Task: estimate the r2SCAN+rVV10 result for Lu2Pt (Pnma, #62).
Answer: shear modulus 29.6 GPa and Young's modulus 80.1 GPa

Q: What does r²SCAN give for B35 CoSn?
A: The energy of formation is 0.05 eV per atom.
In experiments on it, the formation enthalpy is -7 kcal/mol (298 K).

Task: estimate the r²SCAN result for a (001)-oriented surface of CaSc2O4 (Pnma, #62).
Answer: adsorption energy of whole H2 in the try's functional -0.16 eV

Task: estimate the r2SCAN+rVV10 result for SrGa2Se4 (Cccm, #66).
Answer: elongation of the equilibrium shape 1.614, flatness of the equilibrium shape 1.02, share of the equilibrium shape on its main form of face 52 %, mean surface energy of the equilibrium shape 0.46 J/m², formation energy of a 5 nm particle -1.127 eV per atom and sphericity of the equilibrium shape 0.88

Q: What does r2SCAN+rVV10 give for Cd at an interstitial site (Cd_i) in ordered MgTe0.75S0.25 (Pmm2, #25)?
A: The volume that one added Cd atom takes up is 30.5 Å³ and the change of the cell's net moment with one Cd atom added is 0.00 μB.

Q: What does r2SCAN+rVV10 give for Ga2AlN3 (Imm2, #44)?
A: The volume is 11.0 Å³ per atom.

Task: estimate the r²SCAN result for MnZnGe (P4/nmm, #129).
Answer: energy of formation -0.07 eV per atom

Task: estimate the r2SCAN+rVV10 result for the (100) surface of ZrTi2Ga5 (P4/mbm).
Answer: surface energy 1.73 J/m²